First-principles data

| crystal | system | method | remark | result |
|---|---|---|---|---|
| dissociation of adsorbed BF$_{3}$ into adsorbed BF$_{2}$ and F on Rh(100) | - | RPBE//rev-vdW-DF2 | - | activation barrier relative to the adsorbed reactant 1.14 eV; E$_{TS}$ − E(gas-phase reactant) 1.24 eV |
| the reaction cyclo[C(CF3)CHC(CF3)OSiHO]* → cyclo[C(CF3)CHC(CF3)OSiO]* + H* on Ir(111) | - | RPBE//rev-vdW-DF2 | the saddle is mainly another motion than the bond's breaking | activation barrier relative to the adsorbed reactant 0.51 eV |
| reaction Ru(dmbd)(CO)3* → Ru(CH3C(CH)C(CH2)CH3)(CO)3* + H* on Ru(10-15) precovered with 5.9 O per nm² | 1.69 nm² cell, dmbd: 2,3-dimethylbutadiene | optB88-vdW//rev-vdW-DF2 | the same calculation in rev-vdW-DF2 missed its lab check on clean surfaces' barriers; the search may have missed a lower arrangement of the layer | activation barrier relative to the adsorbed reactant 1.41 eV; E$_{TS}$ − E(gas-phase reactant) -1.71 eV |
| the reaction CH3CH2OH* → CH2CH2OH* + H* on Mo(110) precovered with 1.7 PhEt per nm² | 1.75 nm² cell, PhEt: ethylbenzene | rev-vdW-DF2 | this method missed its lab check on clean surfaces' barriers; the search may have missed a lower arrangement of the layer | activation barrier relative to the adsorbed reactant 0.70 eV; reverse activation energy relative to the separately adsorbed products 1.18 eV |